LAK predicts that Au2Pb (Fd-3m) (r2SCAN structure) has an areal ballistic conductance for transport normal to the (001) plane of 0.162 ×10¹⁵ S/m², an areal ballistic conductance for transport normal to the (110) plane of 0.173 ×10¹⁵ S/m² and an areal ballistic conductance for transport normal to the (111) plane of 0.178 ×10¹⁵ S/m². rev-vdW-DF2 gives Ta substituting for one Ti atom at a depth of 1.3 Å in Al-terminated Al₃Ti(110) (remark: this method missed its lab check on pure metals) a Ta_Ti defect formation energy with chemical potentials from solid Ta and solid Ti of 0.23 eV and an energy of segregation from the corresponding site 4.0 Å deep to this site (negative if favorable) of -0.04 eV. DFT-PBEsol predicts that a Mn_Si center in MoSi₂ (moly disilicide) (I4/mmm) has an on-site magnetic moment of the Mn point defect, component along the net moment of the supercell of 3.35 μB. rev-vdW-DF2 gives the elementary step N₂* → 2N* on the Mo(111) surface (remark: this method missed its lab check) an E_a from the adsorbed reactant of 0.16 eV and an E_a,app (from the gas-phase reactant) of -1.25 eV. rev-vdW-DF2 gives tetrakis(dimethylamido)hafnium(IV) on the bare (110) face of tantalum (adsorbed without dissociation, 0.81/nm²) (remark: the same calculation in r2SCAN+rVV10 missed its lab check) a binding energy to the surface (negative if bound) of -2.89 eV. DFT-r2SCAN predicts that a Ga atom (bonded to 4 O; to 5 O without the defect; 3.11 Å from the defect) at an O vacancy holding one H (charge -1; as H on metal; the missing O was bonded to 3 Ga; nearest metals Ga at 1.8 Å, Ga at 2.4 Å, Ga at 2.5 Å, Ga at 2.6 Å and Zn at 3.0 Å) in amorphous Ga-Zn-O with Ga:Zn = 2:1 (remark: such values missed their lab check; a learned potential made the glass; metals trap two of the electrons, and in HSE06 such forms are almost never as stable as charge +1) has a nuclear quadrupole coupling constant C_Q of ⁷¹Ga of 15.1 MHz and an asymmetry η_Q of the quadrupole coupling tensor of 0.52. r2SCAN ΔSCF predicts that the Se_Si-Se_Si associate in diamond cubic elemental silicon (Fd3̄m) (charge +2, atom: Si with 3 Si at 2.32 to 2.36 Å and 1 Se at 2.39 Å, 2.4 Å from the defect) (remark: such values missed their lab check; one k-point can split like atoms by about 0.3 eV; the frozen core may make Si's shifts 10 to 20% too large) has a Si 2p core-level binding energy shift from the defect-free crystal of 1.26 eV, an initial-state contribution to the Si 2p core-level shift relative to the perfect crystal of 1.27 eV and a final-state term of the Si 2p CLS (referenced to the defect-free bulk) of -0.01 eV. DFT-r2SCAN gives an O atom (neighbours Ga at 1.83 Å (which has 4 O), In at 2.09 Å (5 O), In at 2.15 Å (5 O); 3.02 Å from the defect) at an O vacancy (charge 0; the missing O was bonded to 3 In and 1 Ga; nearest metals Ga at 1.5 Å, In at 1.8 Å, In at 2.4 Å, In at 3.3 Å and Ga at 3.3 Å) in amorphous In-Ga oxide (In:Ga = 3:1) (remark: such values missed their lab check; a learned potential made the glass) a ¹⁷O quadrupolar coupling constant C_Q of 4.80 MHz and an asymmetry η_Q of the quadrupole coupling tensor of 0.30. r2SCAN+rVV10 predicts that polar orthorhombic ZrO₂ (space group Pca2_1) with 12.5% of the cations replaced by Al and 12.5% by Nb (zero pressure, single Zr₂₄Al₄Nb₄O₆₄ SQS realization, lowest switching path found with all atoms free to move independently, 32 f.u.) (remark: not checked against measurements) has an energy barrier for polarization reversal of 6.1 meV per formula unit. transition-state theory on r2SCAN-D4//PBE0-D3(BJ) gives the gas-phase reaction SiPh(OMe)3 + NH3 → SiPh(NH2)(OMe)2 + MeOH (remark: not checked against measurements; the barrier from the reactants' complex may be much higher) a lg(k′/s⁻¹) at 200 °C and 100 Pa coreactant partial pressure, pseudo-first-order of -11.1, a lg(k′/s⁻¹) at 300 °C and 100 Pa coreactant partial pressure, pseudo-first-order of -8.9 and a lg(k′/s⁻¹) at 400 °C and 100 Pa coreactant partial pressure, pseudo-first-order of -7.3. DFT (LDA) gives polar orthorhombic ZrO₂ (space group Pca2_1) with 12.5% of the cations replaced by Al and 12.5% by Ta (σ = 0, Zr₂₄Al₄Ta₄O₆₄ SQS (one configuration), monodomain, direction 1 = longest axis, direction 3 = +P defined from the fluorite structure) (remark: not checked against measurements) a stiffness matrix element C11 of 318 GPa, a stiffness matrix element C22 of 363 GPa, a stiffness matrix element C33 of 364 GPa, a stiffness matrix element C23 of 126 GPa, a stiffness matrix element C13 of 90 GPa and a stiffness matrix element C12 of 122 GPa. DFT-PBEsol predicts that polar o-HfO₂ co-doped with cation-site Al (3.12%) and anion-site F (1.56%) (zero pressure, single Hf₃₁AlO₆₃F SQS realization, lowest switching path found with all atoms free to move independently, 32 f.u.) (remark: not checked against measurements) has an energy barrier for polarization reversal of 62.2 meV per formula unit.